Simulation summary

compound, space group, method, result
K3Rh2Cl9, P63/mmc, r2SCAN+rVV10, formation enthalpy -1.54 eV per atom
Li2OsO4, P-1, r2SCAN shifted to the HSE06 gap, n(0) 2.39; electronic dielectric constant 5.70; index of refraction n for 589 nm light 3.02; birefringence Δn at long wavelengths 0.461; double refraction for 589 nm light 1.408; energy at which direct absorption first reaches 1 per micrometre 1.98 eV